Simulation summary

1. bare, distorted (100) surface of cubic TaN, surface Ta atom (bonded to H and 5 N; 0.6 Å below the adsorbate-free surface's top heavy atom; one of 4 alike) beside reacted SiH4 (split into SiH2 (on N and Ta) and 2 × H (on Ta)), adsorption density 0.65 nm⁻²: r²SCAN on r²SCAN+rVV10 geometries (remark: the thin slab distorts; the surface is metastable, as it has a lower form; other products may be lower) Bader atomic charge q(Ta) in the electronic ground state 1.83 e, Bader charge of Ta with the core hole (hole charge included) 1.31 e, initial-state Ta 4f7/2 CLS range over like atoms (max − min) 0.08 eV
2. gaseous (tert-butylimido)tris(diethylamido)tantalum (Ta(NtBu)(NEt2)3), Ta atom (bonded to 4 N), single molecule in vacuum: r²SCAN on r²SCAN+rVV10 geometries Bader atomic charge q(Ta) in the electronic ground state 2.40 e, Bader charge of Ta with the core hole (hole charge included) 2.16 e
3. rutile SnO2 (P42/mnm), N on O's site next to Ta on Sn's site, charge 0, atom: Ta with 1 N at 1.89 Å and 5 O at 2.01 to 2.15 Å, part of the defect: r2SCAN meta-GGA ground-state q_Bader(Ta) 2.86 e
4. one Ta atom on free-standing monolayer 1H-MoSe2 with one Mo vacancy, where it lands: r²SCAN+rVV10 net atomic charge of Ta from Bader analysis 1.66 e, Hirshfeld spin moment of Ta 0.08 Bohr magnetons, total magnetisation 1 Bohr magnetons, shortest Ta-Se distance 2.55 Å, shortest Ta-Mo distance 3.28 Å
5. bare Ta(110), surface Ta atom (bonded to 10 Ta, and to 2 O and C of the adsorbate; level with the adsorbate-free surface's top heavy atom) beside reacted acetic acid (split into C2H3O (on Ta) and OH (on Ta)), coverage 0.81 per nm²: r²SCAN on r²SCAN+rVV10 geometries (remark: other products may be lower) Bader atomic charge q(Ta) in the electronic ground state 0.66 e, Bader charge of Ta with the core hole (hole charge included) -0.04 e
6. Ru (P6₃/mmc, hexagonal), Ta substituting for Ru at the (101̄1) coherent twin boundary: r2SCAN meta-GGA net Bader charge on Ta at the tighter of the fault-plane sites 1.37 e, Ta nearest-neighbour distance at the tighter fault-plane site 2.552 Å, Bader charge of Ta far from the fault 1.40 e, Ta nearest-neighbour distance far from the fault plane 2.677 Å, relaxation volume far from the fault 4.2 Å³
7. amorphous Al₂O₃ sandwiched between TaN(001) electrodes with 4.8 additional O atoms/nm², Ta atom (bonded to 1 O at 1.85 Å and 5 N at 2.06 to 2.31 Å; in the electrode's outer plane) in a stack: r2SCAN meta-GGA (remark: one small model of the interface; the stack has a lower, rebuilt form) net atomic charge of Ta from Bader analysis of the ground state 2.49 e
8. one Ta atom on defect-free freestanding single-layer 1H-WS₂, at the relaxed adatom position: r²SCAN+rVV10 net atomic charge of Ta from Bader analysis 0.92 e, Hirshfeld spin moment of Ta 2.83 Bohr magnetons, total magnetisation 5 Bohr magnetons, shortest Ta-S distance 2.39 Å, shortest Ta-W distance 3.06 Å